Calculated properties

Formula & Theory & Remark & ΔE for moving the solute from its most stable bulk Mo site to the segregation site (negative = downhill) [eV] \\
\hline
grain boundary diffusion of In in bcc Mo along the Σ3(112)[1$\bar{1}$0] symmetric tilt boundary & GGA-PBEsol & the same calculation in r2SCAN missed its lab check & -0.20 \\